DFT results

CoAuAgSn2(11-20) surface (P3m1), thickness t = 4.3 Å by DFT-r2SCAN -> mean distance to the nearest neighbour 2.697 Å, distance between the film's outermost nuclei 2.966 Å, shortest distance between two atoms 2.655 Å
CsAgO (I4/mmm) by DFT-HSE06 -> elastic constant C44 5.82 GPa, Poisson's ratio (Hill average) 0.333, longitudinal speed of sound in a polycrystal 2.598 km/s, transverse speed of sound in a polycrystal 1.299 km/s, elastic Debye temperature 143.2 K
MgMo2Si2 (P4/mbm), W(Mo), 1 of 12 replaced by r2SCAN+SOC -> substitution energy 0.75 eV
Co6BGe2 (P-62m) by SevenNet-0 (machine-learned potential) -> volume 10.8 Å³ per atom